Calculated properties

With r2SCAN+rVV10, we obtain for tetragonal Al2TeSe2 in I41md an a-axis lattice thermal conductivity at 300 K (r2SCAN, phonon BTE) of 3.68 W m-1 K-1, a lattice thermal conductivity along the b axis at 300 K (BTE, r2SCAN) of 3.68 W m-1 K-1, a lattice thermal conductivity along [001] at 300 K obtained by solving the BTE with r2SCAN force constants of 3.97 W m-1 K-1, a r2SCAN BTE mean free path Λ50 at 50% thermal conductivity accumulation at 300 K of 161.1 nm, an isotopically pure average lattice thermal conductivity at 300 K (r2SCAN, BTE) of 3.86 W m-1 K-1 and a 4-phonon to total scattering rate ratio for heat-carrying modes (phonon BTE, r2SCAN, 300 K) of 9.2 %.
With r2SCAN+rVV10, we obtain for Sc5SnTe5 in C2/m a ρ_calc of 5.46 g/cm^3, an energy relative to competing phases of 19 meV per atom, a cohesive energy of 4.67 eV per atom and a N(EF) of 0.26 per eV per atom.
Calculations on rhombohedral Sc-Pd-In compound ScPd6In8 in R-3 with r2SCAN meta-GGA yield an atomic volume of 20.0 Å^3/atom.
Calculations on monoclinic tantalum palladium sulfide Ta2PdS6 in C2/m with vdW-DF3-opt2 yield a ρ_calc of 6.35 g/cm^3, an energy relative to competing phases of -22 meV per atom and a N(EF) of 0.14 per eV per atom.
Calculations on the (10-1) surface of ScTi2O5 in C2/c with r2SCAN meta-GGA yield a vacuum work function of 4.11 eV.
With Ziman's formula (on r2SCAN's electron-phonon coupling, with PBEsol's spin-orbit correction), we obtain for Y3As2Te in I4/mmm a temperature coefficient of the phonon-limited resistivity at 300 K (r2SCAN, with any spin-orbit correction) of 0.359 % per K.
With r2SCAN meta-GGA, we obtain for Cu2Mn3O8 in C2/m a max. atomic moment of 2.50 Bohr magnetons, a μ_0M_s of 0.00 T and an energy of the lowest non-ferromagnetic order relative to the ferromagnetic state of -2 meV per magnetic atom.
Calculations on zircon-type VBiO4 with DD-r2SCANH with spin-orbit coupling yield a calculated bandgap energy of 3.96 eV.
With Boltzmann equation in r2SCAN+rVV10, we obtain for tetragonal BeCu2GeTe4 in I-4 a r2SCAN BTE coherent share of κ_lat at 300 K of 0.46 %, an anisotropy factor κ_lat(max)/κ_lat(min) at T = 300 K from the BTE with the r2SCAN meta-GGA of 1.08, a worst-direction phonon thermal conductivity kph at 300 K (Boltzmann transport, r2SCAN) of 11.99 W m-1 K-1, an average phonon broadening relative to mode frequency at 300 K from the BTE with the r2SCAN functional of 0.93 % and a κl,avg (300 K, phonon BTE, r2SCAN) of 12.66 W m-1 K-1.
Calculations on rhombohedral FeF3 (gap: HSE06, wavelength: 589, thickness: 500) with r2SCAN+rVV10 with independent particles and HSE06's gap, where absorption reaches 1 per μm yield a photon energy at which the absorption coefficient reaches 1 μm⁻¹ of 5.41 eV.
With r2SCANh, we obtain for hexagonal thallium niobium oxide Tl3NbO4 in P63 an optical permittivity ε_opt of 3.81, a min. optical phonon freq. (Γ point) of 23 cm⁻¹ and a highest Γ-point phonon frequency including LO–TO splitting of 828 cm⁻¹.
Calculations on rhombohedral strontium nickel oxide SrNi4O8 in R-3m (temperature: 300, grain: 50) with Boltzmann equation in PET-OMat, on a structure that the potential relaxed and DFT didn't (remark: without scattering by spins) yield a lattice thermal conductivity along the b axis at 300 K from the Boltzmann transport equation with a machine-learning potential of 7.32 W m-1 K-1, a lattice thermal conductivity κL in the c direction at 300 K from the phonon BTE with a machine learning interatomic potential of 3.83 W m-1 K-1 and a mean phonon thermal conductivity κph at 300 K and 50 nm grain size from the Boltzmann transport equation with a machine-learned interatomic potential of 4.59 W m-1 K-1.
Calculations on trigonal magnesium nickel telluride MgNiTe2 in P-3m1 with r2SCAN meta-GGA yield an incompressibility of 60 GPa.
With r2SCAN+DMFT at 600 K with no U on the anions, we obtain for SrNiN in Pnma a DMFT optical spectral weight below 0.5 eV relative to band theory of 90 %, a visible light transmittance of a 10 nm metal film (DMFT) of 66 %, a solar absorptance αs of a planar surface (DMFT) of 67.5 %, a DMFT-calculated linear absorption coefficient for 5000 nm light of 16.4 per μm, a 5000 nm optical reflectivity within DMFT of 64 % and a paramagnetic gap from the DMFT optics calculation of 0.0 eV.
With r2SCAN meta-GGA, we obtain for Ca3Al2O6 in I4/mmm (remark: the crystal is unstable) an energy release (−ΔE) for reaction with water ice of 0.67 eV per molecule.
With derived from AMSET without the carriers' screening of phonons (r2SCAN's bands fitted to HSE06's, with spin-orbit coupling), and from the phonons' Boltzmann equation (r2SCAN), we obtain for kyawthuite (BiSbO4) in C2/c a dimensionless figure of merit at 900 K, optimised over electron concentration, with the phonon thermal conductivity scaled from 300 K of 0.099.